We ran vdW-DF2 on atomic F adsorbed on Co(0001), with a full layer of H in fcc hollows (coverage 1.19 per nm²) (remark: not checked against measurements; at best metastable, as a reacted form is lower in r2SCAN+rVV10) and found that its E$_{ad}$ (negative values indicate attraction to the surface) is -2.97 eV and its adsorption energy relative to ½ F$_{2}$ is -2.05 eV.
We ran r²SCAN ΔSCF on HSE06 geometries on an N atom (bonded to 3 Si at 1.73 to 1.89 Å; 1.9 Å from the defect's centre; 0.9 Å into the 4H-SiC from the interface) at a Si dangling bond (backed by two C and one N) (charge -1; 0.4 Å into the 4H-SiC from the interface) in a stack of SiO$_{2}$ (nitrided) on SiC (4H polytype, (11$\bar{2}$0) plane) (remark: atoms' shifts narrowly missed their lab check; one small model of the interface) and found that its N 1s binding energy shift with respect to the same atom without the defect is -1.20 eV.
When a surface Zr atom (bonded to 6 O, and to O of the adsorbate; 1.6 Å below the adsorbate-free surface's top heavy atom; one of 2 alike) beside the adsorbed product of the step O-H* + MoO2Cl2 → O-MoO2Cl* + HCl on hydroxylated m-ZrO$_{2}$($\bar{1}$11) slab with 4.5 bridge-bonded OH per nm² of surface (coverage 0.75 per nm²) is calculated with r²SCAN ΔSCF on r²SCAN+rVV10 geometries (remark: its lab check passed, but had no case like this; the product may have lower forms; less sure for a transition metal in a compound), the XPS chemical shift of Zr 3d5/2 from the substrate component is 0.04 eV, the Zr 3d5/2 initial-state shift vs. the substrate line is -0.03 eV and the screening component of the substrate-referenced zirconium 3d5/2 binding-energy shift is 0.07 eV.
We ran r²SCAN on LiNbO3 in R3c (LiNbO3-type structure, in compression along [0001], other stresses relaxed) and found that its min. phonon freq. (14% compressive strain, small-supercell q-points, excl. Γ acoustic modes, imaginary if < 0) is 3.94 THz and its min. phonon freq. (16% compressive strain, small-supercell q-points, excl. Γ acoustic modes, imaginary if < 0) is 3.98 THz.
When CO on the unpassivated (111) face of bixbyite-phase Y$_{2}$O$_{3}$ (coverage 0.52 per nm², intact) is calculated with r²SCAN+rVV10, the d$_{min}$(C_ads-Y_surf) is 2.68 angstrom and the maximum adsorption-induced C–O bond length change is 0.003 angstrom.
We ran RPBE//rev-vdW-DF2 on the reaction cyclo[C(CH3)CH2CH2CHCH]* → MeCpH* + H* on Al/Sc-terminated Al3Sc(111) (MeCpH: 1-methylcyclopentadiene) and found that its intrinsic activation energy of the surface step, from the adsorbed reactant is 0.79 eV.
We ran DFT-LDA on polar orthorhombic (Pca21) HfO$_{2}$ with N on 3.12% of the anion sites and compensating vacancies on 1.56% of the O sites ((111) film at +2% biaxial strain, Hf32O61N2 cell, single domain, axis 1 the long one and 3 along the polarization as counted from fluorite) (remark: not checked against measurements) and found that its elastic stiffness C$_{44}$ is 85 GPa, its elastic stiffness C$_{55}$ is 79 GPa and its elastic stiffness C$_{66}$ is 117 GPa.
We ran a mean-field microkinetic model on optB88-vdW//rev-vdW-DF2 (worse than guessing on published processes) on thermal atomic layer deposition of Mo on the (110) face of molybdenum by alternating exposures to bis(η6-toluene)molybdenum(0) and O$_{3}$ (doses: 10 Pa for 2 s then 100 Pa for 10 s, with 5 s purges) (remark: this model missed its lab check; depends on steps whose barriers are unknown; the model has no sink for the precursor's carbon, so any that stays limits growth; saturation is unsure, as dense layers rebuild the surface; self-limited growth) and found that its net areal density of Mo atoms added per cycle at 400 °C is 1.7 atoms/nm².
We ran r²SCAN on tetragonal Pd$_{2}$CaP$_{2}$ in I4/mmm, #139 (r2SCAN structure) and found that its resistivity–mean free path product for transport along a, constant-λ approximation is 16.2 ×10⁻¹⁶ Ω m², its resistivity–mean free path product for transport along c, constant-λ approximation is 9.63 ×10⁻¹⁶ Ω m² and its ρ$_{0λ}$ from the directionally averaged conductivity in the constant-mean-free-path approximation is 13.2 ×10⁻¹⁶ Ω m².
When gaseous Nb(NtBu)F3 (name: (tert-butylimido)trifluoroniobium) is calculated with B2GP-PLYP-D3(BJ)//ωB97X-D3(BJ) (remark: not checked against measurements), the vertical IP is 10.28 eV, the adiabatic ionisation potential (AIP) is 9.60 eV, the adiabatic electron affinity (AEA) is 0.67 eV and the vertical electron detachment energy of the anion is 1.71 eV.
We ran r²SCAN on an In atom (bonded to 5 O and 1 H; to 6 O without the defect; 1.86 Å from the defect) at interstitial H (charge -1; as H on metal; nearest metals Zn at 1.7 Å, In at 1.9 Å, Zn at 2.6 Å, Zn at 3.4 Å and Ga at 3.4 Å) in amorphous InGaZnO$_{4}$ (a-InGaZnO$_{4}$) (remark: not checked against measurements; a learned potential made the glass; usually not the lowest form at this charge; without the cell's charged background, about 0.2 eV higher per unit of positive charge; with the core hole its sign may differ) and found that its In 1s BE shift (initial state only) vs. mean In BE of the defect-free film is -0.17 eV and its In 1s BE shift (initial state only, same atom, defective minus pristine) is 0.04 eV.
We ran HSE06 ΔSCF on r²SCAN+rVV10 geometries on an O atom (bonded to H and C) of intact adsorbed acetic acid on unpassivated germanium (100) in the p(2×2) tilted-dimer structure (coverage 0.78 per nm²) (remark: less sure, as electrons probably drifted into a level that the hole pulls down) and found that its oxygen 1s ionisation energy referred to the adsorbate-free surface's vacuum level after calibration against a single measured line is 538.91 eV.